Formula; System; Functional; Remark; Result
acidic Si–O hydrolysis (cluster: Si(OSiH3)2(OCH3)-OSiH3, model for: SiO2, etchant: aq. H3O⁺); microsolvated by 3 extra waters, 1 mol/L etchant, associative route; PBE0-D3(BJ)/SMD//B3LYP-D4; "this method missed its lab check; the change with temperature is unreliable; probably too high, as the hydronium must stay beside the bond"; "log10 of the Eyring rate per bond in s⁻¹ (80 °C, 1 mol/L of etchant) -2.1; log10 of the Eyring rate per bond in s⁻¹ (160 °C, 1 mol/L of etchant) -1.2"
aqueous-phase H2O2 oxidation of the Si-Si bond in a Si(SiH3)(SnH3)(OH)-SiH3 cluster representing SiGeSn; oxidation by a one-step mechanism, 1 mol dm⁻³ etchant, 3 explicit water molecules added; LC-ωPBE-D3(BJ)/SMD//B3LYP-D4; "this method missed its lab check; the change with temperature is unreliable; a lower path may exist"; log10 of the Eyring rate per bond in s⁻¹ (80 °C, 1 mol/L of etchant) -13.6
the aqueous cleavage of the Si-Si bond of Si(OH)3-SiH2CH3 (a cluster model of carbon-doped silicon) by OH⁻; 3 further explicit waters, etchant at 1 mol/L, associative path; r²SCAN-D4/SMD//B3LYP-D4; "this method missed its lab check; the change with temperature is unreliable; B3LYP-D4 and ωB97M-V disagree, so the saddle may be misplaced"; log10 of the Eyring rate per bond in s⁻¹ (80 °C, 1 mol/L of etchant) 4.1
the aqueous cleavage of the Si-O bond of Si(OH)3-OTi(OH)3 (a cluster model of a silicate of Ti) by acid hydrolysis with H3O⁺; 3 further explicit waters, etchant at 1 mol/L, associative path; LC-ωPBE-D3(BJ)/SMD//B3LYP-D4; "this method missed its lab check; the change with temperature is unreliable; the metal has fewer neighbors than in many solids, so may react far more easily than its film; the metal may hold too few waters; forms with a further bridge, which can be much lower, were left out"; "log10 of the Eyring rate per bond in s⁻¹ (80 °C, 1 mol/L of etchant) 0.8; log10 of the Eyring rate per bond in s⁻¹ (160 °C, 1 mol/L of etchant) 0.9"
Si–O bond cleavage in Si(OSiH3)3-OSiH3 (a cluster model of SiO2) by HF together with H3O⁺ in aqueous solution; 3 more waters included explicitly, 1 mol dm⁻³ etchant with its components already associated, proceeds associatively; r²SCAN-D4/SMD//B3LYP-D4; "this method missed its lab check; the change with temperature is unreliable"; log10 of the Eyring rate per bond in s⁻¹ (80 °C, 1 mol/L of preassociated etchant) 0.2
reaction in water in which peracetic acid oxidizes the Si–Si bond of Si(SiH3)2F–SiH3 (a molecular model of silicon); microsolvated by 3 additional H2O, c(etchant) = 1 mol/L, oxidation in multiple steps; r²SCAN-D4/SMD//B3LYP-D4; "this method missed its lab check; the change with temperature is unreliable"; log10 of the Eyring rate per bond in s⁻¹ (80 °C, 1 mol/L of etchant) 5.6
aqueous cleavage of the Si-O bond of Si(C(CH3)3)(OH)2-OSiH3 (a cluster model of a low-k film or a silane's monolayer) by F⁻; microsolvated by 3 extra waters, 1 mol/L etchant, associative route; LC-ωPBE-D3(BJ)/SMD//B3LYP-D4; "this method missed its lab check; the change with temperature is unreliable"; log10 of the Eyring rate per bond in s⁻¹ (80 °C, 1 mol/L of etchant) -3.3
aqueous cleavage of the Ge-S bond of Ge(OH)3-SGeH3 (a cluster model of sulfur-passivated germanium) by water; +3 explicit H2O, pure H2O, associative; LC-ωPBE-D3(BJ)/SMD//B3LYP-D4; "this method missed its lab check; the change with temperature is unreliable"; "log10 of the Eyring rate per bond in s⁻¹ (80 °C, in pure water) -2.6; log10 of the Eyring rate per bond in s⁻¹ (160 °C, in pure water) -1.7"
the aqueous cleavage of the Si-N bond of Si(NH2)2F-NHSiH3 (a cluster model of silicon nitride) by H2PO4⁻; 3 further explicit waters, etchant at 1 mol/L, associative path; r²SCAN-D4/SMD//B3LYP-D4; "this method missed its lab check; the change with temperature is unreliable; probably overstates the barrier, as another protonated group would leave first; rough, as its top isn't a saddle; ωB97M-V's Si-N barriers are far below those from measured etch rates"; "log10 of the Eyring rate per bond in s⁻¹ (80 °C, 1 mol/L of etchant) 5.8; log10 of the Eyring rate per bond in s⁻¹ (160 °C, 1 mol/L of etchant) 7.1"
aqueous cleavage of the Sn-O bond of Sn(CH3)(OH)2-OSn(OH)2CH3 (a cluster model of a tin-oxo resist) by Cl⁻; plus 3 explicit H2O, etchant conc. 1 M, route beginning with attachment of the incoming group to the metal; PBE0-D3(BJ)/SMD//B3LYP-D4; "this method missed its lab check; the change with temperature is unreliable; the metal has fewer neighbors than in many solids, so may react far more easily than its film; the metal may hold too few waters; ωB97M-V's barriers on metals are below measured ones; forms with a further bridge, which can be much lower, were left out"; log10 of the Eyring rate per bond in s⁻¹ (80 °C, 1 mol/L of etchant) 9.0
aqueous reaction Si(NHSiH3)(NH2)2-NH2 + F⁻ (Si–N cleavage, SiN_x cluster model); microsolvated by 3 extra waters, 1 mol/L etchant, associative route; DLPNO-CCSD(T)/CBS//B3LYP-D4 plus ωB97M-V/SMD solvation; "this method missed its lab check; the change with temperature is unreliable; ωB97M-V's Si-N barriers are far below those from measured etch rates"; log10 of the Eyring rate per bond in s⁻¹ (80 °C, 1 mol/L of etchant) -0.3
the aqueous cleavage of the In-O bond of [In(OH)3-OSi(OH)3]⁻ (a cluster model of a silicate of In) by OH⁻; 3 further explicit waters, etchant at 1 mol/L, hydrolysis; ωB97M-V/C-PCM//B3LYP-D4; "this method missed its lab check; the change with temperature is unreliable; continuum solvation is poor at so high a charge; the metal has fewer neighbors than in many solids, so may react far more easily than its film; the metal may hold too few waters; ωB97M-V's barriers on metals are below measured ones; forms with a further bridge, which can be much lower, were left out"; log10 of the Eyring rate per bond in s⁻¹ (80 °C, 1 mol/L of etchant) 7.5